First-principles data

Hf on Zr's site in amorphous Ru50Zr50, mean over sites by r2SCAN (remark: this method missed its lab check; a learned potential made the glass; only 1 site gave a value; sites were chosen for an easy hop of the host's atom) -> vacancy-hop activation energy relative to Zr self-diffusion (migration barrier difference minus binding energy) 0.10 eV
V on Zr's site in amorphous Ru50Zr50, mean over sites by PBEsol on r2SCAN geometries (remark: the same calculation in r2SCAN missed its lab check; a learned potential made the glass; only 1 site gave a value; sites were chosen for an easy hop of the host's atom) -> vacancy-hop activation energy relative to Zr self-diffusion (migration barrier difference minus binding energy) 0.35 eV